Calculated properties

[BEEF-vdW] SnGeSi10 in P3m1, #156, Al substitutional on Si (site 9 of 10), 1-in-40 replacement (remark: doubtful: it includes the strain energy of another functional's geometry): substitution energy = 0.25 eV
[r²SCAN] CoNi5 in Cmmm, #65, Au substitutional on Ni (site 2 of 3), 1-in-30 replacement: substitution energy = 0.71 eV